PBEsol on r2SCAN+rVV10 geometries run on freestanding (001)-oriented monoclinic HfO2 (P21/c) thin film with a thickness of 6 cation layers, 2×1 supercell, non-passivated, 1 Mg_Hf and 1 V_O in each 53 Å² cell, dopants placed in the outermost cation layer (remark: the same calculation in r2SCAN+rVV10 missed its lab check) finished: E_seg, energy with the dopant at the segregated site minus that with it at the film center = -2.104 eV per Mg
one-shot HSE06 on r2SCAN+rVV10 orbitals and geometries run on vacuum-separated Hf0.5Zr0.5O2 (001) slab containing 6 cation planes and constructed from the non-centrosymmetric orthorhombic structure (space group Pca2_1), P along c, Hf/Zr alternating planes, 1×2, +P face capped with 2 OH⁻ and −P face with 2 H⁺, 1×Mg_Hf and 1×V_O per 53 Å² cell, dopants in the topmost cation layer at the OH⁻-capped +P face (remark: the same calculation in r2SCAN+rVV10 missed its lab check; the doped film is only metastable with the dopants in the middle; includes a rearrangement of a face with the dopants in the middle) finished: E_seg, energy with the dopant at the segregated site minus that with it at the film center = -0.514 eV per Mg